Al(N(CH₃)₃)* dissociating to Al* + N(CH₃)₃* on CoAl(110) terminated by both Al and Co / rev-vdW-DF2 / Al-N distance in the transition state (breaking bond): 3.56 Å / magnitude of the transition state's imaginary frequency (rigid slab): 52 cm-1 / net Bader charge on the adsorbate in the transition state: 0.80 e / zero-point correction to the forward barrier: -0.07 eV
reaction Al(iPr-amd)I* → AlI* + iPr-amd* on Al-terminated θ-CuAl2(001), iPr-amd: N,N'-diisopropylacetamidinate / rev-vdW-DF2 / Al-N distance in the transition state (breaking bond): 2.61 Å / magnitude of the transition state's imaginary frequency (rigid slab): 62 cm-1 / net Bader charge on the adsorbate in the transition state: -1.20 e / zero-point correction to the forward barrier: 0.03 eV
dissociation of Al(N(CH₃)₂)Cl* into AlCl* and N(CH₃)₂* on Al/Ir-terminated IrAl(110) / rev-vdW-DF2 / Al-N distance in the transition state (breaking bond): 2.60 Å / magnitude of the transition state's imaginary frequency (rigid slab): 177 cm-1 / net Bader charge on the adsorbate in the transition state: 0.54 e / zero-point correction to the forward barrier: -0.04 eV